Calculated properties

* Ta₃W₃N₄ (No. 99), uniaxial [110] strain of +0.5%: DFT-PBEsol density of states within about 0.2 eV of the Fermi level 0.298 states/eV per atom, energy relative to the unstrained cell 0.583 meV/atom, uniaxial stress, positive in tension 3.281 GPa
* Hf₂AlN₃ (No. 71), at 12 GPa: DFT-PBE density of states within about 0.2 eV of the Fermi level 0.224 states/eV per atom
* TiMoN₂ (No. 194), (0001)-plane biaxial strain: +1%: DFT (LDA) density of states within about 0.2 eV of the Fermi level 0.427 states/eV per atom, energy relative to the unstrained cell 4.137 meV/atom, mean in-plane stress, positive in tension 6.926 GPa
* LaRu₂As₂ (No. 139), lattice fixed to that of LaRu₂Si₂: DFT-PBE density of states within about 0.2 eV of the Fermi level 0.465 states/eV per atom, Drude plasma energy (mean over directions) 3.707 eV, Drude plasma energy (in the basal plane) 2.934 eV, Drude plasma energy (along c) 4.901 eV, resistivity times mean free path, ρλ (mean over directions) 16.28 10⁻¹⁶ Ω m², resistivity times mean free path, ρλ (in the basal plane) 22.78 10⁻¹⁶ Ω m²
* Ge₂InSbTe₅ (No. 156): DFT-r2SCAN density of states within about 0.2 eV of the Fermi level 0.283 states/eV per atom
* Ca₂MgPbGe₂ (No. 115), (110) in-plane biaxial strain of +2.4%, no out-of-plane cell relaxation: DFT-r2SCAN (remark: doubtful) density of states within about 0.2 eV of the Fermi level 0.152 states/eV per atom
* CoPd₃Ni₂Si₃ (No. 119), at 12 GPa: DFT-PBEsol density of states within about 0.2 eV of the Fermi level 0.618 states/eV per atom
* In2NAs (R3m), +2% uniaxial strain along [0001]: DFT-PBEsol density of states within about 0.2 eV of the Fermi level 0.168 states/eV per atom, energy relative to the unstrained cell 3.140 meV/atom, uniaxial stress, positive in tension 2.375 GPa
* Ti₅CN₄ (No. 166), lattice fixed to that of Hf₅CN₄: RPBE density of states within about 0.2 eV of the Fermi level 0.561 states/eV per atom
* NaGaZr₂O₆ (No. 123), lattice fixed to that of NaInZr₂O₆: DFT-PBE density of states within about 0.2 eV of the Fermi level 0.486 states/eV per atom
* ordered Hf₀.₇₅Zr₀.₂₅C (No. 65), ε = +3% along [100], all other strain components zero: rev-vdW-DF2 density of states within about 0.2 eV of the Fermi level 0.141 states/eV per atom
* MoP (P-6m2), -2% uniaxial strain along [11-20]: DFT (LDA) density of states within about 0.2 eV of the Fermi level 0.365 states/eV per atom, mean Fermi velocity 6.540 10⁵ m/s, energy relative to the unstrained cell 5.447 meV/atom, uniaxial stress, positive in tension -6.332 GPa
* Co2NiSi6 (P-3m1): DFT-PBEsol density of states within about 0.2 eV of the Fermi level 0.219 states/eV per atom
* NbP (P-6m2), +0.5% biaxial strain in the (0001) plane: WC density of states within about 0.2 eV of the Fermi level 0.270 states/eV per atom, mean Fermi velocity 3.166 10⁵ m/s
* V₂HfSi (No. 225), uniaxial [001] strain of +2%: DFT-PBEsol (remark: doubtful) density of states within about 0.2 eV of the Fermi level 0.962 states/eV per atom, mean Fermi velocity 1.892 10⁵ m/s, energy relative to the unstrained cell 0.673 meV/atom, uniaxial stress, positive in tension 0.832 GPa
* ordered PtPdGe₀.₅Si₁.₅ (No. 6), (001) in-plane biaxial strain of +2%, no out-of-plane cell relaxation: DFT-PBE density of states within about 0.2 eV of the Fermi level 0.260 states/eV per atom, energy relative to the unstrained cell 12.09 meV/atom, mean in-plane stress, positive in tension 5.843 GPa
* Zr2VN3 (P-3m1): DFT-PBE (remark: doubtful) density of states within about 0.2 eV of the Fermi level 0.529 states/eV per atom
* TaWSe₄ (No. 65): DFT-PBE density of states within about 0.2 eV of the Fermi level 0.662 states/eV per atom
* ordered ZnSiS₁.₅Te₁.₅ (No. 12), [001]–[010] shear strain: +1.5%: DFT-PBE density of states within about 0.2 eV of the Fermi level 0.284 states/eV per atom, energy relative to the unstrained cell 0.289 meV/atom, shear stress 0.249 GPa
* Mo₂ReS₅Se, free-standing 2D crystal, uniaxial strain of +2% parallel to the shortest primitive vector: WC density of states within about 0.2 eV of the Fermi level 0.444 states/eV per atom
* AgCu2Al2 (R3m): DFT-r2SCAN density of states within about 0.2 eV of the Fermi level 0.285 states/eV per atom
* Ni₆TlAlN₂ (No. 123), (001)-plane biaxial strain: +2.25%: DFT-PBEsol density of states within about 0.2 eV of the Fermi level 0.569 states/eV per atom, energy relative to the unstrained cell 10.14 meV/atom, mean in-plane stress, positive in tension 6.546 GPa
* WMoO₅ (No. 38), (100)-plane biaxial strain: -0.5%: DFT-PBE density of states within about 0.2 eV of the Fermi level 0.335 states/eV per atom, energy relative to the unstrained cell 1.366 meV/atom, mean in-plane stress, positive in tension -2.876 GPa
* HfRuB (P-62m), on the lattice of HfFeB: DFT-PBEsol density of states within about 0.2 eV of the Fermi level 0.293 states/eV per atom